| Crystal | Space group | Functional | Calculated bandgap [eV] | measured |
|---|---|---|---|---|
| Co3TeO5 | I4/mmm | r²SCAN+U+rVV10 | 0.00 | - |
| Ca2SnS4 | Pbam | DD-r²SCANH with spin-orbit coupling | 2.03 | Ca2SnS4 (orthorhombic): band gap 2.32 eV |